DFT results

PBEsol at r2SCAN's lattice gives the fluorine interstitial (F_i) in silicon (charge -1, Td symmetry) (remark: may depend on the cell's size and k-points) an average distance between the defect F atom and 4 neighboring Si atoms of 2.327 Å.